Calculated properties

At the r2SCAN+U level, orthorhombic PbCu2Ge2O7 [Cmcm] shows an E_form of -1.46 eV per atom. At the r2SCAN level, alpha-aluminum oxide shows a κL along the highest-κ direction at 300 K (r2SCAN, BTE) of 38.19 W m-1 K-1. According to r2SCAN, monoclinic AgAuGeSe3 [Cc] has a net magnetization of 0.00 μB per atom. As measured, SnO2 (P42/mnm) has a thermal conductivity of 0.311 W/(cm K) (ceramic, 315 K, 98 wt% SnO2, bulk density 6.5 g/cm3). At the Boltzmann equation in r2SCAN level, SnO2 [C2/m] (temperature: 300) shows a mean κ_lat at T = 300 K obtained by solving the phonon Boltzmann equation with r2SCAN force constants of 26.16 W m-1 K-1, a r2SCAN average phonon linewidth-to-frequency ratio at 300 K of 0.7 % and a relative coherence contribution to the lattice thermal conductivity at 300 K (BTE, r2SCAN) of 2.00 %. According to Meep, on r2SCAN with the gap of HSE06, triclinic In2Ga2TeSe3Cl4 [P1] has a polarization contrast ratio of the wire grid at a wavelength of 193 nm of 41.3 dB and an optical transmittance of the wire grid at a wavelength of 193 nm of 26 %. At the r2SCAN level, the (110) surface of MgB2O4 [I-4] shows a valence band maximum below the vacuum level of 7.54 eV. At the r2SCAN with the coupling to phonons level, rhombohedral Ti3Nb3Ga2 [R32] (spin-orbit: if heavy) shows a γ (r2SCAN, with SOC correction if any) of 75.02 mJ/(mol K²). According to r2SCAN+rVV10, orthorhombic Li2PtS2 [Immm] has an E_form of -0.98 eV per atom.